First-principles data

At the HSE level, BiSc₃Sb₂ in Immm, no. 71 shows a bulk modulus in HSE06 of 69 GPa, a shear modulus in HSE06 of 41 GPa and a Young's modulus in HSE06 of 102 GPa.
At the HSE level, ordered Na₀.₅Li₀.₅N in Pnma, no. 62 shows a bulk modulus in HSE06 of 50 GPa, a shear modulus in HSE06 of 30 GPa and a Young's modulus in HSE06 of 75 GPa.